Computed values

LuAuSe2 (Pnnm); r2SCAN+rVV10; magnetic moment: 0.0 μB per atom
ScLiCs2Cl6 (No. 225); r2SCAN+rVV10; magnetic moment: 0.0 μB per atom
In2NaPS2 (No. 119); r²SCAN; formation energy: -0.8 eV per atom
Li2HgB2 (P-6m2); PBE; formation energy: -0.2 eV per atom